| Crystal | Space group | System | Method | Result |
|---|---|---|---|---|
| GeSi3 | Pmn21 | ε_biax = +1.5% in the (001) plane | PBEsol | volume per atom 21.0 Å³/atom |
| Al3As5Ga3P | P3m1 | - | LDA | shear sound speed (polycrystalline) 3.177 km/s; Debye temperature ΘD from the average sound velocity 375.9 K |